DFT results

crystal & functional & remark & standard potential E° vs. SHE [V] \\
\hline
[TiF(OH)(H2O)4]²⁺/[TiF(OH)(H2O)4]⁺ redox pair in water & ωB97M-V/SMD//B3LYP-D4 with 12 explicit outer waters & the method's mean absolute error on like measurements is 0.19 V; a structure keeps a stray imaginary mode & 0.25 \\